Computed values

PBEsol on r²SCAN+rVV10 geometries predicts that a free-standing (100) film of 6 cation layers cut from polar orthorhombic (Pca21) HfO2 (polar axis c, 1×2 cell, bare, doped with 1 Ce for Hf per 51 Å² cell, dopants in the outermost cation layer) (remark: the same calculation in r2SCAN+rVV10 missed its lab check; includes a lasting rearrangement of the host) has a ΔE_seg(Ce) relative to the middle of the film, < 0 if favorable of -0.998 eV per Ce.